DFT results

When a Si_As center in zincblende BAs (charge -1, atom: B with 1 Si at 2.03 Å and 3 As at 2.07 Å, 2.0 Å from the defect) is calculated with PBEsol ΔSCF on r2SCAN geometries (remark: such values missed their lab check, which had only other elements), the core-level B 1s binding-energy shift (relative to the perfect crystal) is -1.05 eV. When a B atom (bonded to 3 F, and to O of the surface) of intact adsorbed BF3 on α-SiO2(0001) (quartz) with 9.7 geminal Si–OH groups per nm² (areal coverage of 0.70 per square nanometer) is calculated with r2SCAN ΔSCF on r2SCAN+rVV10 geometries (remark: not checked against measurements), the core-level B 1s binding-energy shift (relative to B bonded to 3 F in gaseous BF3) is -2.62 eV, the initial-state part of the B 1s shift (relative to B bonded to 3 F in gaseous BF3) is -0.86 eV and the final-state (screening) part of the B 1s shift (relative to B bonded to 3 F in gaseous BF3) is -1.76 eV. When the B_Si-N_C complex in 4H-SiC (4H polytype, charge 0, on the Si site with 4 C at 1.89 to 1.90 Å and the C site with 4 Si at 1.88 to 1.90 Å, atom: B with 3 C at 1.66 Å, part of the defect) is calculated with PBEsol ΔSCF on r2SCAN geometries (remark: such values missed their lab check, which had only other elements), the core-level B 1s binding-energy shift (relative to B on Si's site at charge -1) is 1.01 eV. When the B_Si-Si_N complex in β-Si3N4 (P6_3/m) (charge +2, on the N site with 3 Si at 1.73 Å, atom: B with 3 N at 1.44 to 1.58 Å, part of the defect) is calculated with PBEsol ΔSCF on r2SCAN geometries (remark: such values missed their lab check, which had only other elements), the core-level B 1s binding-energy shift (relative to B on Si's site at charge -1) is 1.76 eV. We ran PBEsol ΔSCF on r2SCAN+rVV10 geometries on a B atom (bonded to 3 Cl, and to O of the surface) of intact adsorbed BCl3 on hydroxylated α-Al2O3(0001) (15.3 bridging OH/nm²) (areal coverage of 0.73 per square nanometer) (remark: not checked against measurements; a bond of the surface opens) and found that its core-level B 1s binding-energy shift (relative to B bonded to 3 Cl in gaseous BCl3) is -2.54 eV. We ran PBEsol ΔSCF on r2SCAN geometries on an O_N center in h-BN (P6_3/mmc) (at the measured lattice, charge +1, atom: B with 2 N at 1.41 Å and 1 O at 1.49 Å, 1.5 Å from the defect) (remark: such values missed their lab check, which had only other elements) and found that its core-level B 1s binding-energy shift (relative to the perfect crystal) is 2.43 eV. We ran PBEsol ΔSCF on r2SCAN+rVV10 geometries on a B atom (in BCl2; bonded to 2 Cl, and to 3 Ru of the surface) of reacted BCl3 (split into BCl2 (on Ru) and Cl (on Ru)) on bare Ru(0001) slab (areal coverage of 0.99 per square nanometer) (remark: not checked against measurements; other products may be lower) and found that its core-level B 1s binding-energy shift (relative to B bonded to 3 Cl in gaseous BCl3, after adding the adsorbate-free surface's work function) is -4.45 eV. When the B_Si-O_i complex in Si (charge -1, atom: B with 4 Si at 2.03 to 2.09 Å, part of the defect) is calculated with HSE06 ΔSCF on r2SCAN geometries (remark: such values missed their lab check, which had only other elements; one k-point can split like atoms by about 0.3 eV), the core-level B 1s binding-energy shift (relative to B on Si's site at charge -1) is -0.28 eV.